First-principles data

PBEsol gives the (11-20) face of IrAg2CuAl4 (P3m1, no. 156) (10.5 Å thin film) (remark: doubtful: the cells may differ in a second way, such as a distortion that only some of them made, so their differences needn't come from the stated change) a surface energy of 1.4 J m⁻². PBEsol gives the (110) surface of RuFeIr4 (Pmmm) (8.7 Å film) a surface energy of 2.7 J m⁻². WC gives the (11-20) face of MoRu2Co (P-6m2, no. 187) (4.0 Å thin film) (remark: doubtful: it includes the strain energy of another functional's geometry) a surface energy of 3.1 J m⁻². PBEsol gives the (010) surface of Co2Ge3 (C2/c) (7.4 Å film) a surface energy of 1.1 J m⁻². r2SCAN gives the (10-10) face of La3Rh2AgIn3 (P-62m, no. 189) (6.5 Å thin film) a surface energy of 1.0 J m⁻². PBEsol gives the (110) face of Cu2HgSnS4 (Pmn21, no. 31) (10.1 Å thin film) a surface energy of 0.3 J m⁻². HSE06 predicts that the (10-10) face of Sc3IrRh2Sn3 (P-62m, no. 189) (12.8 Å thin film) (remark: doubtful: it includes the strain energy of another functional's geometry) has a surface energy of 1.5 J m⁻². r²SCAN+SOC predicts that the (100) face of Ag4ZnIn2 (C2/m, no. 12) (11.9 Å thin film) (remark: doubtful: it includes the strain energy of another functional's geometry) has a surface energy of 0.8 J m⁻². HSE06 gives the (010) surface of GeO2 (Pna21) (7.2 Å film) a surface energy of 1.6 J m⁻². r²SCAN+rVV10 gives the (100) face of YNi4Sb2 (P42/mnm, no. 136) (7.4 Å thin film) a surface energy of 1.6 J m⁻². r2SCAN predicts that the (100) face of Nb2S (C2/m, no. 12) (13.6 Å thin film) has a surface energy of 1.1 J m⁻². PET-OMat-S (machine-learned potential) gives the (001) face of CaPd2Sb (Pnma, no. 62) (9.1 Å thin film) a surface energy of 0.8 J m⁻².